[r2SCAN+rVV10] SiCl₄ on amorphous HfO₂ with 6.7 OH/nm², adsorbed without dissociation, 0.84/nm² (remark: one small patch, and a learned potential made the glass; at best metastable, as a reacted form is lower in r2SCAN+rVV10): shortest bond length between an Cl atom of the adsorbate and an Hf atom of the surface = 2.67 Å, shortest bond length between an Si atom of the adsorbate and an O atom of the surface = 1.78 Å, closest H···Cl hydrogen-bonding contact, surface O-H as donor = 2.17 Å, largest change in Si-Cl bond length on adsorption = 0.298 Å